ordered Cd0.4Hg0.4Zn0.2Te [R3m] by r2SCAN -> average volume per atom 34.0 Å³ per atom
ordered Al1.5Ga0.5CO [Fmm2], -0.8% uniaxial deformation along [010] by r2SCAN -> average volume per atom 11.4 Å³ per atom